clean (111) facet of Cu, reaction Hf(OtBu)4 → Hf(OtBu)3* + OtBu* (Hf(OtBu)4 = tetrakis(tert-butoxo)hafnium) at a full inhibitor layer of ethanol (bound by EtOH → C2H5O* + ½ H2; 4.7 per nm²), less one molecule per cell,, 1.48 nm² supercell by optB88-vdW//r2SCAN+rVV10 (remark: not checked against measurements; a product has no bond to the surface, and might desorb; includes a rearrangement of the surface; the inhibitors move aside, over an unknown barrier) => reaction energy to the adsorbed products, relative to the separated reactants -1.32 eV
bimolecular surface reaction of Zn(C₂H₅)₂F and MoF₄ adsorbates to Mo(C₂H₅)F₄ and Zn(C₂H₅)F adsorbates on the (110) face of molybdenum by r2SCAN+rVV10//rev-vdW-DF2 (remark: this method puts whole depositions too far uphill; a bond is so stretched that an adsorbate may be little more than its pieces) => reaction energy with each species adsorbed separately 0.17 eV
clean (0001) facet of Ru, reaction HfCp(OMe)3 → Hf(C5H5)(OMe)2* + OMe* (HfCp(OMe)3 = (cyclopentadienyl)trimethoxohafnium) at a full inhibitor layer of acetic acid (bound by AcOH → C2H3O2* + ½ H2; 7.6 per nm²), less one molecule per cell,, 1.57 nm² supercell by r2SCAN+rVV10 (remark: not checked against measurements; a product has no bond to the surface, and might desorb; the inhibitors move aside, over an unknown barrier) => reaction energy to the adsorbed products, relative to the separated reactants -0.43 eV
amorphous HfO₂ surface bearing 6.7 OH groups per nm², reaction [C6H13S]* + HfCp(NMe2)3 → NMe2* + [C6H13S]Hf(C5H5)(NMe2)2 (HfCp(NMe2)3 = (cyclopentadienyl)tris(dimethylamido)hafnium) at a full inhibitor layer of hexanethiol (bound by HexSH + OH* → C6H13S* + H2O; 4.2 per nm²), less one molecule per cell,, 1.19 nm² supercell by HSE06-D3(BJ)//r2SCAN+rVV10 (remark: not checked against measurements; one patch of a glass that a learned potential made) => reaction energy to the adsorbed products, relative to the separated reactants -0.92 eV, reaction energy to the fully separated products, referenced to the separated reactants 0.06 eV
amorphous InGaZnO₄ at zero adsorbate coverage, etch step *GaF2 + HF(g) → *GaF2-F + H (on 1 O) (HF splitting its H-F bond; once the site has reacted with 2 HF), 1.16 nm² surface cell by r2SCAN+rVV10 (remark: not checked against measurements; a surface atom is also pulled from its site; one patch of a glass that a learned potential made; other bonds change too; the product isn't quite the equation's) => ΔE_rxn (separated reactants → product) -0.54 eV
amorphous Si4O5N2, reaction Si-O + HF → Si-F + H-O of one molecule with one Si-O bond, mean over 3 typical bonds by r2SCAN on r2SCAN+rVV10 geometries (remark: the same calculation in r2SCAN+rVV10 missed its lab check on reaction energies; a learned potential made the glass; at some sites the attacked bond doesn't fully break) => overall reaction energy from the free gas molecule and guest-free glass to the product (negative if downhill) 0.48 eV
the reaction chain-C6* → 2 CCC* on Rh(111), chain-C6: a chain of bare carbon atoms by rev-vdW-DF2 (remark: not checked against measurements) => reaction energy with each species adsorbed separately 0.23 eV
Si(100)-(2×1), with one Br on each dimer atom, etch step (*Si)2(*SiBr)SiBr + Br2(g) → (*Si)2SiBr2 + *SiBr2 (Br2 breaking the Si-Si dimer bond), 1.18 nm² cell by RPBE//r2SCAN+rVV10 (remark: not checked against measurements; a ligand bridges two atoms, which the equation doesn't show) => ΔE_rxn (separated reactants → product) 1.81 eV
methylated a-SiO₂ (SiOCH model) with 2.8 Si-CH₃ and 1.4 OH per nm², reaction [C4H12NSi]* + Ru(tmm)(CO)3 → [C4H12NSi]Ru(tmm)(CO)2* + CO (Ru(tmm)(CO)3 = tricarbonyl(trimethylenemethane)ruthenium) at a full inhibitor layer of bis(dimethylamino)dimethylsilane (bound by SiMe2(NMe2)2 + H* → SiC4H12N* + C2H7N; 0.7 per nm²), 1.45 nm² supercell by rev-vdW-DF2//r2SCAN+rVV10 (remark: not checked against measurements; one patch of a glass that a learned potential made; the slab may have a lower form) => reaction energy to the adsorbed products, relative to the separated reactants 0.66 eV, reaction energy to the fully separated products, referenced to the separated reactants 0.83 eV
cleavage of cyclo[CH(SiH₃)CHCHCHCH]* into C5H5* and SiH₃* on the Si-terminated (021) facet of C49-phase TiSi₂ (cell edges a < c < b) by RPBE//rev-vdW-DF2 (remark: not checked against measurements) => reaction energy with each species adsorbed separately -0.21 eV
conversion of MoNF₃* and H* to MoNF₂* and HF* on the mixed Mo–N termination of β-Mo₂N(001) by r2SCAN+rVV10//rev-vdW-DF2 (remark: this method puts whole depositions too far uphill) => reaction energy with each species adsorbed separately 2.11 eV
clean (110) facet of W, reaction [S]* + Mo(NtBu)2(NMe2)2 → NMe2* + [S]Mo(NtBu)2(NMe2)* (Mo(NtBu)2(NMe2)2 = bis(tert-butylimido)bis(dimethylamido)molybdenum) at a full inhibitor layer of butanethiol (bound by BuSH → C4H9* + S* + ½ H2; 2.7 per nm²), 1.48 nm² supercell by r2SCAN+rVV10 (remark: not checked against measurements; the separated products may be too high) => reaction energy to the fully separated products, referenced to the separated reactants 3.80 eV